According to PBEsol+DMFT, HfTiAu2 intermetallic (C2/m) has a calculated band gap of 0.00 eV.